First-principles data

Calculations on Sn-doped orthorhombic Pbcn HfO2 with 6.25% of cation sites doped (in-plane lattice fixed to the polar phase's (111) plane at +2% biaxial strain, most stable orientation of this phase, one Hf30Sn2O64 special quasirandom structure) with r2SCAN+rVV10 (remark: not checked against measurements) yield an energy relative to the polar Pca21 film of 34.8 meV per formula unit.
With DFT-PBEsol, we obtain for Ga:Hf0.5Zr0.5O2 in the antipolar Pbca phase, 12.5 cation% Ga, with compensating V_O on 3.12% of O sites (in-plane lattice fixed to the polar phase's (111) plane at 0% biaxial strain, most stable orientation of this phase, one Hf14Zr14Ga4O62 special quasirandom structure) (remark: not checked against measurements) an energy relative to the polar Pca21 film of 21.3 meV per formula unit.
With DFT-r2SCAN, we obtain for Zn-substituted m-phase Hf0.5Zr0.5O2 (P21/c) with a Zn cation fraction of 3.12% and a compensating O-vacancy fraction of 1.56% (in-plane lattice fixed to the polar phase's (001) plane at 0% biaxial strain, most stable orientation of this phase, one Zr16Hf15ZnO63 special quasirandom structure) (remark: not checked against measurements) an energy relative to the polar Pca21 film of -45.7 meV per formula unit.
Calculations on antipolar orthorhombic (Pbca) Hf0.5Zr0.5O2 with Ba on 3.12% of the cation sites and compensating vacancies on 1.56% of the O sites (clamped to the polar phase's (001) plane at -1% biaxial strain, in its own lowest orientation, one quasi-random Zr16Hf15BaO63 cell) with DFT-r2SCAN (remark: not checked against measurements) yield an energy relative to the polar Pca21 film of -19.7 meV per formula unit.
Calculations on polar orthorhombic (Pca21) HfO2 with La on 6.25% of the cation sites and Nb on 6.25% of the cation sites (clamped to the polar phase's (001) plane at +2% biaxial strain, in its own lowest orientation, one quasi-random Hf28La2Nb2O64 cell) with DFT-r2SCAN (remark: not checked against measurements) yield an energy relative to the polar Pca21 film of -11.4 meV per formula unit.
With HSE06 on r2SCAN+rVV10 geometries, we obtain for tetragonal P42/nmc HfO2 with Gd substituting 6.25% of the cation sites and charge-compensating vacancies on 1.56% of the O sites (in-plane lattice fixed to the polar phase's (111) plane at 0% biaxial strain, most stable orientation of this phase, one Hf30Gd2O63 special quasirandom structure) (remark: the same calculation in r2SCAN+rVV10 missed its lab check; the tetragonal cell is distorted, and is tetragonal only on average) an energy relative to the polar Pca21 film of 35.2 meV per formula unit.
Calculations on the polar Pca2₁ phase of Hf0.5Zr0.5O2 with 6.25 cat.% La and 6.25 cat.% Ta (in-plane lattice fixed to the polar phase's (001) plane at -2% biaxial strain, most stable orientation of this phase, one Hf14Zr14La2Ta2O64 special quasirandom structure) with DFT-r2SCAN (remark: not checked against measurements) yield an energy relative to the polar Pca21 film of -20.3 meV per formula unit.
Calculations on tetragonal (P42/nmc) HfO2 with Be on 3.12% of the cation sites and compensating vacancies on 1.56% of the O sites (clamped to the polar phase's (001) plane at 0% biaxial strain, in its own lowest orientation, one quasi-random Hf31BeO63 cell) with DFT-PBEsol (remark: the same calculation in r2SCAN+rVV10 missed its lab check; the tetragonal cell is distorted, and is tetragonal only on average) yield an energy relative to the polar Pca21 film of 29.3 meV per formula unit.
Calculations on Nd:ZrO2 in the antipolar Pbca phase, 6.25 cation% Nd, with compensating V_O on 1.56% of O sites (in-plane lattice fixed to the polar phase's (001) plane at -2% biaxial strain, most stable orientation of this phase, one Zr30Nd2O63 special quasirandom structure) with DFT (LDA) (remark: not checked against measurements) yield an energy relative to the polar Pca21 film of -36.5 meV per formula unit.
Calculations on Sr-substituted m-phase Hf0.5Zr0.5O2 (P21/c) with a Sr cation fraction of 3.12% and a compensating O-vacancy fraction of 1.56% (in-plane lattice fixed to the polar phase's (001) plane at 0% biaxial strain, most stable orientation of this phase, one Zr16Hf15SrO63 special quasirandom structure) with DFT-PBEsol (remark: not checked against measurements) yield an energy relative to the polar Pca21 film of -36.3 meV per formula unit.
Calculations on Ga:ZrO2 in the antipolar Pbca phase, 12.5 cation% Ga, with compensating V_O on 3.12% of O sites (in-plane lattice fixed to the polar phase's (111) plane at 0% biaxial strain, most stable orientation of this phase, one Zr28Ga4O62 special quasirandom structure) with HSE06 on r2SCAN+rVV10 geometries (remark: not checked against measurements; the polar phase is strongly distorted) yield an energy relative to the polar Pca21 film of 44.1 meV per formula unit.
With HSE06 on r2SCAN+rVV10 geometries, we obtain for tetragonal P42/nmc HfO2 with Mg substituting 6.25% of the cation sites and charge-compensating vacancies on 3.12% of the O sites (in-plane lattice fixed to the polar phase's (001) plane at -2% biaxial strain, most stable orientation of this phase, one Hf30Mg2O62 special quasirandom structure) (remark: the same calculation in r2SCAN+rVV10 missed its lab check; the tetragonal cell is distorted, and is tetragonal only on average) an energy relative to the polar Pca21 film of -3.1 meV per formula unit.
With DFT-r2SCAN, we obtain for polar orthorhombic (Pca21) HfO2 with Ce on 12.5% of the cation sites (clamped to the polar phase's (001) plane at -2% biaxial strain, in its own lowest orientation, one quasi-random Hf28Ce4O64 cell) (remark: not checked against measurements) an energy relative to the polar Pca21 film of -23.6 meV per formula unit.
Calculations on tetragonal P42/nmc ZrO2 with Er substituting 6.25% of the cation sites and charge-compensating vacancies on 1.56% of the O sites (in-plane lattice fixed to the polar phase's (001) plane at 0% biaxial strain, most stable orientation of this phase, one Zr30Er2O63 special quasirandom structure) with DFT-PBEsol (remark: the same calculation in r2SCAN+rVV10 missed its lab check) yield an energy relative to the polar Pca21 film of 10.3 meV per formula unit.
With DFT-r2SCAN, we obtain for antipolar orthorhombic Pbca Hf0.5Zr0.5O2 with a cerium cation fraction of 12.5% (in-plane lattice fixed to the polar phase's (001) plane at -2% biaxial strain, most stable orientation of this phase, one Hf14Zr14Ce4O64 special quasirandom structure) (remark: not checked against measurements) an energy relative to the polar Pca21 film of -30.8 meV per formula unit.
With DFT-r2SCAN, we obtain for Sc-substituted m-phase HfO2 (P21/c) with a Sc cation fraction of 6.25% and a compensating O-vacancy fraction of 1.56% (in-plane lattice fixed to the polar phase's (111) plane at -2% biaxial strain, most stable orientation of this phase, one Hf30Sc2O63 special quasirandom structure) (remark: not checked against measurements; the monoclinic phase is strongly distorted) an energy relative to the polar Pca21 film of -10.0 meV per formula unit.